Computed values

* CeNiAsH2 [#194]: HSE computed band gap 0.00 eV
* TlCaCo2Cl8 [#2]: r2SCAN+U+rVV10 conduction-band effective mass 14.00 m₀